Calculated properties

BaSe₂ (I4/mmm, No. 139) / DFT (LDA) (remark: without LO-TO splitting) / highest optical phonon frequency at Γ 263 cm^-1
MoZr₄W₃Si₈ (Pm, No. 6) / MACE-MPA-0 (machine-learned potential) (remark: without LO-TO splitting) / highest optical phonon frequency at Γ 440 cm^-1
LuYO₃ (P3m1, No. 156), +1.5% biaxial strain in the (0001) plane / DFT-PBE (remark: without LO-TO splitting) / highest optical phonon frequency at Γ 483 cm^-1
TiNb₂HfC₄ (R3m, No. 160) / PET-OMat-S (machine-learned potential) (remark: without LO-TO splitting) / highest optical phonon frequency at Γ 674 cm^-1
HgCd₂S₂Se (P3m1, No. 156) / Stillinger-Weber (force field) (remark: without LO-TO splitting) / highest optical phonon frequency at Γ 359 cm^-1
TiSiC₂ (P3m1, No. 156) / MACE-MPA-0 (machine-learned potential) (remark: without LO-TO splitting) / highest optical phonon frequency at Γ 717 cm^-1
Al₂Zn (P3̄m1, No. 164), -2% biaxial strain in the (0001) plane / DFT-r2SCAN (remark: doubtful: the k-mesh, or the interpolation on it, may be too coarse; without LO-TO splitting) / highest optical phonon frequency at Γ 290 cm^-1
Al₄AgNiIr₂ (Cmmm, No. 65) / SevenNet-0 (machine-learned potential) (remark: without LO-TO splitting) / highest optical phonon frequency at Γ 364 cm^-1
Zr₂Pb₂N₃Cl₃ (Pmm2, No. 25) / PET-MAD-S 1.6 (machine-learned potential) (remark: doubtful: it relaxed to a cell whose proportions differ from the given one's by over 8%; without LO-TO splitting) / highest optical phonon frequency at Γ 801 cm^-1
SnK₂Br₃I₃ (Fmm2, No. 42) / PET-MAD-S 1.6 (machine-learned potential) (remark: without LO-TO splitting) / highest optical phonon frequency at Γ 212 cm^-1
Nb₂Ta₂HfSi₅ (R3m, No. 160) / SevenNet-0 (machine-learned potential) (remark: doubtful: it relaxed to a cell whose proportions differ from the given one's by over 8%; without LO-TO splitting) / highest optical phonon frequency at Γ 385 cm^-1
Hf₂RbPCl₆ (P4/mmm, No. 123) / PET-OMat-S (machine-learned potential) (remark: without LO-TO splitting) / highest optical phonon frequency at Γ 313 cm^-1